Computed values

We ran PET-OMAD-S (machine-learned potential) on Al$_4$Cu$_2$Pt (Cmmm, orthorhombic) and found that its formation energy per atom is -0.45 eV per atom.

When CdMgSi$_2$P$_4$ (I$\bar{4}$, tetragonal) is calculated with DFT-LDA, the formation energy per atom is -0.33 eV per atom.

When FeSeS (Pmn2$_1$, orthorhombic) is calculated with r2SCAN meta-GGA, the formation energy per atom is -0.40 eV per atom.

We ran DFT-LDA on AuMoZr$_2$ (Fm$\bar{3}$m, cubic) and found that its formation energy per atom is -0.31 eV per atom.

We ran DFT (PBEsol) on Sn$_4$SiGe$_3$ (Pmm2, orthorhombic) and found that its formation energy per atom is 0.09 eV per atom.

We ran PET-MAD-S 1.6 (machine-learned potential) on Al$_4$In$_4$NAs$_7$ (R3m, rhombohedral) and found that its formation energy per atom is -0.42 eV per atom.

When Sn3TaSe6Te2 (P2/m) is calculated with r2SCAN meta-GGA (remark: doubtful: it includes the strain energy of another functional's geometry), the formation energy per atom is -0.42 eV per atom.

We ran DFT (PBEsol) on SnPb$_7$S$_8$ (Fm$\bar{3}$m, cubic) and found that its formation energy per atom is -0.55 eV per atom.